DFT results

When wurtzite BeO (shear strain of +5.4% between the [0001] and [1-100] directions) is calculated with PBEsol, the E_strained − E_unstrained is 8.579 meV per atom and the shear stress component is 7.359 GPa. When ordered SrTa₀.₅Nb₀.₅F₇ in Pm ((001) in-plane biaxial strain of -1.5%) is calculated with PET-OMAD-S+D3(BJ) (machine-learned potential), the E_strained − E_unstrained is 1.941 meV per atom and the mean in-plane stress (negative in compression) is -1.640 GPa. When GaBNP in P3m1 ((10-10) in-plane biaxial strain of -1.5%) is calculated with PET-OMat-S (machine-learned potential), the E_strained − E_unstrained is 6.965 meV per atom and the mean in-plane stress (negative in compression) is -6.224 GPa. We ran PET-OMat-S+D3(BJ) (machine-learned potential) on MgBi2O6 in P42/mnm (+2% uniaxial strain along [001]) and found that its E_strained − E_unstrained is 3.127 meV per atom and its stress along the uniaxial loading direction (positive for tension) is 3.824 GPa. We ran PBEsol+D3 on GaPO₄ in I-4 (uniaxial strain ε = +1% along [110]) and found that its E_strained − E_unstrained is 0.106 meV per atom and its stress along the uniaxial loading direction (positive for tension) is 0.263 GPa. We ran r²SCAN on NiAuPb₂ in P-3m1 ((10-10) in-plane biaxial strain of -3.6%) (remark: doubtful) and found that its E_strained − E_unstrained is 22.00 meV per atom. We ran r²SCAN on Al₂GeSe in I-42d ((001) in-plane biaxial strain of +1%) and found that its E_strained − E_unstrained is 1.455 meV per atom and its mean in-plane stress (negative in compression) is 0.971 GPa. When NbP₂ in C2/m ((001) in-plane biaxial strain of +1%) is calculated with PBEsol, the E_strained − E_unstrained is 3.088 meV per atom and the mean in-plane stress (negative in compression) is 3.145 GPa. When Ag₂AsS₃ in Imm2 ((100) in-plane biaxial strain of -4.5%) is calculated with optB88-vdW (remark: doubtful), the E_strained − E_unstrained is 16.05 meV per atom. We ran MACE-MPA-0 (machine-learned potential) on ordered K₀.₅Na₀.₅Mg₀.₂₅Zn₀.₇₅P in Fmm2 (uniaxial strain ε = +1% along [100]) and found that its E_strained − E_unstrained is 0.425 meV per atom and its stress along the uniaxial loading direction (positive for tension) is 0.616 GPa. We ran rVV10 on TiTeSe2S2 in P-1 (+2.4% biaxial strain in the (100) plane) and found that its E_strained − E_unstrained is 6.474 meV per atom and its mean in-plane stress (negative in compression) is 1.681 GPa. When ordered CdS₀.₇₅Te₀.₂₅ in Cm (-1.5% uniaxial deformation along [100], cell otherwise fixed) is calculated with r²SCAN, the E_strained − E_unstrained is 1.470 meV per atom and the stress along the uniaxial loading direction (positive for tension) is -1.148 GPa. We ran r²SCAN on SiC in P4₂/mnm ((001) in-plane biaxial strain of +0.8%) and found that its E_strained − E_unstrained is 2.045 meV per atom and its mean in-plane stress (negative in compression) is 3.868 GPa. We ran OFR2 on KGeO₆I in P312 (+2.4% uniaxial deformation along [1-100], cell otherwise fixed) and found that its E_strained − E_unstrained is 4.347 meV per atom and its stress along the uniaxial loading direction (positive for tension) is 4.388 GPa. We ran r²SCAN on Ca₃S₂Te in P-3m1 (biaxially strained by -2.25% in the (0001) plane, cell otherwise fixed) and found that its E_strained − E_unstrained is 11.22 meV per atom and its mean in-plane stress (negative in compression) is -3.092 GPa. We ran Stillinger-Weber (force field) on ordered Cd₀.₅Hg₀.₅Se₀.₂₅S₀.₅Te₀.₂₅ in Pm (uniaxial strain ε = -2% along [010]) and found that its E_strained − E_unstrained is 2.140 meV per atom and its stress along the uniaxial loading direction (positive for tension) is -1.260 GPa.